Simulation summary

| formula | symmetry | case | method | remark | result |
|---|---|---|---|---|---|
| Cs2Cd2SPo2 | C2/m | neutral Cd interstitial, 28-atom cell, from the pure elements | DFT (PBEsol) | - | ΔE_f 1.28 eV |
| orthorhombic Rb2Li4SbBi | Pmm2, orthorhombic | neutral Rb self-interstitial, 32-atom cell | DFT-LDA | - | computed maximum gap around the Fermi energy 0.417 eV; computed E_gap (HOMO-LUMO) 0.000 eV |
| orthorhombic Mg2TeS | Cmmm, orthorhombic | - | DFT (PBEsol) | doubtful: the cell and its end members may not have kept one structure | MgTe–MgS mixing energy (P42/mnm endmembers as reference) 20.73 meV/atom |
| monoclinic Y6AsBi3Sb2 | C2, monoclinic | - | TM | doubtful: it includes the strain energy of another functional's geometry | Y6AsSb5–Y6AsBi5 mixing energy (C2/m endmembers as reference) 0.826 meV/atom |